DFT results

* CsNa₂TaS₄ in I4̄2m: GGA-PBEsol average high-frequency dielectric constant 3.911, polarization-averaged long-wavelength refractive index 1.978, refractive index difference ne − no 0.036
* Zn3Si2GeC3S3 in P31m: GGA-PBEsol average high-frequency dielectric constant 8.008, polarization-averaged long-wavelength refractive index 2.830